Within r²SCAN, Ga3MgCa3 in Cmcm is found to have an electronic DOS at the Fermi energy of 0.59 per eV per atom.
Within r²SCAN, Pb2ZrTiO6 in P4mm is found to have a Ti 3d PDOS per atom integrated over occupied states of 2.0, a band center ε_3d − E_VBM of occupied Ti states of -3.38 eV, an O 2p PDOS per atom integrated over occupied states of 4.9 and a band center ε_2p − E_VBM of occupied O states of -2.54 eV.
Within r²SCAN, LaY4Ag5 in P4/mmm is found to have a bulk modulus B of 68 GPa.
Within r²SCAN, Rh2Sc3Si4 in C2/m is found to have a product of resistivity and electron mean free path along the least favourable axis of 47.4 ×10⁻¹⁶ Ω m².